MoTe2, sheet, two layers, turned 180°, Te over Mo by HSEsol -> calculated smallest direct gap 1.583 eV
zirconium sulfide (ZrS2), isolated sheet by PBE+D3(BJ) -> calculated smallest direct gap 1.678 eV
indium telluride (InTe), isolated sheet by r2SCAN meta-GGA -> calculated smallest direct gap 2.145 eV
ordered In0.5Ga0.5S, isolated sheet, bilayer, one layer rotated by 180°, S directly above Ga by HSE06+D3(BJ) -> calculated smallest direct gap 2.284 eV